First-principles data

Q: What does DFT-LDA give for Ti2ZnC (P63/mmc)?
A: The ΔE_f is -0.58 eV per atom.

Task: estimate the r²SCAN result for the (100) surface of MgPd6Sb (P4/mmm).
Answer: surface energy σ 1.29 J m-2